Simulation summary

HSE06 on r2SCAN geometries gives an O atom (bonded to 2 In and 1 Zn; to 3 In without the defect; 3.31 Å from the defect) at interstitial H (charge -1; as a hydroxyl; nearest metals Ga at 2.5 Å, Zn at 2.7 Å, In at 2.8 Å, In at 3.1 Å and In at 3.1 Å) in low-density amorphous InGaZnO4 (4.75 g/cm³) (remark: such values missed their lab check; a learned potential made the glass; metals trap two of the electrons, and in HSE06 such forms are almost never as stable as charge +1; includes a lasting rearrangement of the glass) a C_Q(¹⁷O) of 4.35 MHz.